DFT results

When Ge1 Sb2 Se2 Sn1 Te3 (space group Cm, No. 8) is calculated with PBEsol, the a-axis length is 13.34 Å, the cell parameter along the b axis is 5.909 Å, the c-axis lattice parameter is 9.265 Å, the density ρ is 6.139 g/cc, the mean NN distance is 2.811 Å and the β angle of the conventional unit cell is 133.7 deg.
When a Sb substitutional on S (site 4 of 4) in 8H-ZnS (x_Sb = 4.17%) is calculated with PBE, the a-axis length is 3.863 Å, the c-axis lattice parameter is 25.43 Å, the average distance from the dopant site to its 4 nearest neighbors is 2.576 Å and the relative change in volume per atom is 1.741 %.
Experiment gives MgSe (P63mc) a = 4.145, c = 6.723 Å (hexagonal). Experiment gives MgSe (cubic) a density of 4.2 g/cm³. When wurtzite MgSe (space group P6_3mc, No. 186) is calculated with r2SCAN, the a-axis length is 4.222 Å, the c-axis lattice parameter is 6.813 Å, the density ρ is 3.261 g/cc, the mean NN distance is 2.574 Å and the smallest interatomic separation is 2.574 Å.
We ran PBE on Sb substituting for Mg in MgPb2S2Se (space group C2/m) (1 in 5) and found that its a-axis length is 7.152 Å, its cell parameter along the b axis is 12.75 Å, its c-axis lattice parameter is 4.038 Å, its average distance from the dopant site to its 6 nearest neighbors is 2.836 Å and its relative change in volume per atom is 1.450 %.
When a N substitutional on O (site 1 of 5) in Nb1 O5 Ta1 (space group Pmc2_1, No. 26) (x_N = 5%) is calculated with PBE, the a-axis length is 3.607 Å, the cell parameter along the b axis is 12.03 Å, the c-axis lattice parameter is 5.764 Å, the average distance from the dopant site to its 2 nearest neighbors is 2.007 Å and the relative change in volume per atom is 0.609 %.
When Pb substituting for Sn in rock-salt SnS (space group Fm-3m) (1 in 16) is calculated with PBEsol, the a-axis length is 5.752 Å, the average distance from the dopant site to its 6 nearest neighbors is 2.916 Å and the relative change in volume per atom is 0.550 %.
We ran PBE+D3(BJ) on an As substitutional on Se (site 4 of 4) in Pt2 S2 Se4 Ti1 (space group P3m1, No. 156) (x_As = 25%) and found that its a-axis length is 3.609 Å, its c-axis lattice parameter is 15.35 Å, its average distance from the dopant site to its 3 nearest neighbors is 2.476 Å and its relative change in volume per atom is -2.011 %.
We ran PBE+D3(BJ) on Nb1 S2 Se2 W1 (space group Cm, No. 8) and found that its a-axis length is 12.20 Å, its cell parameter along the b axis is 3.296 Å, its c-axis lattice parameter is 5.720 Å, its density ρ is 7.294 g/cc, its mean NN distance is 2.460 Å and its β angle of the conventional unit cell is 98.96 deg.